Computed values

We ran r2SCAN+rVV10 on La$_4$AsTeSe$_2$ (space group P2/m, monoclinic) and found that its lightness (L*) is 49, its redness (a*) is -10, its b* value is -9 and its chroma (C*$_{ab}$) is 13.
When LaCuAsO (space group P4/nmm, tetragonal) is calculated with r2SCAN, the lightness (L*) is 59, the redness (a*) is -3, the b* value is -3 and the chroma (C*$_{ab}$) is 5.
We ran r2SCAN on antifluorite Rh$_2$As and found that its lightness (L*) is 76, its redness (a*) is -8, its b* value is 9 and its chroma (C*$_{ab}$) is 12.
When the titanium tungsten silicide Ti$_2$WSi$_2$ (space group P4/mbm, tetragonal) is calculated with r2SCAN, the lightness (L*) is 76, the redness (a*) is -1, the b* value is 1 and the chroma (C*$_{ab}$) is 2.